Computed values

compound & case & method & remark & chain tilt angle from the surface normal [degrees] \\
\hline
bare Ir(111) & ordered monolayer of the carboxylic acid C12H25NO2 (R-COOH → RCOO* + ½ H2, R = 11-aminoundecyl), 3.93 molecules per nm², 1 per cell & rev-vdW-DF2 & this kind of calculation missed its lab check; such tilts were far too large & 46 \\
unmodified nickel (111) & ordered monolayer of the carboxylic acid C7H5F9O2 (R-COOH → RCOO* + ½ H2, R = 1H,1H,2H,2H-perfluorohexyl), 1-molecule cell, 3.21 molecules/nm² & rev-vdW-DF2 & this kind of calculation missed its lab check; such tilts were far too large & 43 \\
unmodified rhodium (111) & ordered monolayer of the carboxylic acid C13H10O2 (R-COOH → RCOO* + ½ H2, R = biphenyl-4-yl), 1-molecule cell, 3.22 molecules/nm² & rev-vdW-DF2 & this kind of calculation missed its lab check; such tilts were far too large & 41 \\